DFT results

With r2SCAN meta-GGA, we obtain for ZrIn2 intermetallic [I41/amd, no. 141] an unscreened Drude plasma energy of 3.53 eV, a smallest principal Drude plasma energy ħω_p of 3.22 eV, a lowest plasmon energy ħω_pl of 13.45 eV, a fraction of incident sunlight absorbed by an opaque specimen of 44 %, a T_lum (film thickness 10 nm) of 18 % and a bandwidth of hyperbolic dispersion of 0.00 eV.

Calculations on Li6Au5Zn intermetallic [C2/m, no. 12] with r2SCAN meta-GGA yield an unscreened Drude plasma energy of 6.84 eV, a smallest principal Drude plasma energy ħω_p of 6.08 eV, a lowest plasmon energy ħω_pl of 7.67 eV, a plasmonic quality factor −ε_1/ε_2 at 633 nm of 2.1, a fraction of incident sunlight absorbed by an opaque specimen of 18 % and a T_lum (film thickness 10 nm) of 36 %.

With r2SCAN meta-GGA, we obtain for Zr3Pd4Ge4 (zirconium palladium germanide) [Immm, no. 71] an unscreened Drude plasma energy of 1.88 eV, a smallest principal Drude plasma energy ħω_p of 1.15 eV, a lowest plasmon energy ħω_pl of 16.67 eV, a fraction of incident sunlight absorbed by an opaque specimen of 47 %, a T_lum (film thickness 10 nm) of 22 % and a bandwidth of hyperbolic dispersion of 0.00 eV.

With r2SCAN meta-GGA, we obtain for La8IrAl2 [C2/m] an unscreened Drude plasma energy of 2.44 eV, a smallest principal Drude plasma energy ħω_p of 2.09 eV, a lowest plasmon energy ħω_pl of 11.35 eV, a plasmonic quality factor −ε_1/ε_2 at 633 nm of 0.22, a fraction of incident sunlight absorbed by an opaque specimen of 37 % and a T_lum (film thickness 10 nm) of 19 %.

With r2SCAN meta-GGA, we obtain for Y8SiP3Se4 [R-3m, no. 166] an unscreened Drude plasma energy of 4.24 eV, a smallest principal Drude plasma energy ħω_p of 3.78 eV, a lowest plasmon energy ħω_pl of 1.39 eV, a width of the transparent region above the plasmon frequency of 0.01 eV, a fraction of incident sunlight absorbed by an opaque specimen of 61 % and a T_lum (film thickness 10 nm) of 59 %.

Calculations on Nb5Ru6Au intermetallic [Immm, no. 71] with r2SCAN meta-GGA yield an unscreened Drude plasma energy of 2.65 eV, a smallest principal Drude plasma energy ħω_p of 2.45 eV, a lowest plasmon energy ħω_pl of 13.46 eV, a fraction of incident sunlight absorbed by an opaque specimen of 39 %, a T_lum (film thickness 10 nm) of 10 % and a bandwidth of hyperbolic dispersion of 0.00 eV.

Calculations on HfCrAl6 intermetallic [P4/mmm, no. 123] with r2SCAN meta-GGA yield an unscreened Drude plasma energy of 4.75 eV, a smallest principal Drude plasma energy ħω_p of 4.64 eV, a lowest plasmon energy ħω_pl of 16.70 eV, a fraction of incident sunlight absorbed by an opaque specimen of 39 %, a T_lum (film thickness 10 nm) of 17 % and a bandwidth of hyperbolic dispersion of 0.00 eV.

With r2SCAN meta-GGA, we obtain for CaPtAg intermetallic [Cmcm, no. 63] an unscreened Drude plasma energy of 5.42 eV, a smallest principal Drude plasma energy ħω_p of 3.96 eV, a lowest plasmon energy ħω_pl of 8.02 eV, a plasmonic quality factor −ε_1/ε_2 at 633 nm of 0.28, a fraction of incident sunlight absorbed by an opaque specimen of 41 % and a T_lum (film thickness 10 nm) of 39 %.